crystal & theory & remark & n-type Schottky barrier height [eV] & p-type Schottky barrier height [eV] \\
\hline
monolayer PdSe2 on W(110) & r2SCAN+rVV10 with HSE06 band edges & the sheet didn't stay whole; this method failed a lab check: a barrier's change between two contacts, against spectra & 1.17 & 1.07 \\
Pnma NiSi(011) on I41/amd CaCrO4(110) & r2SCAN+rVV10 with HSE06 band edges & this method failed a lab check: a barrier's change between two metals on one substrate & 0.317 & 3.24 \\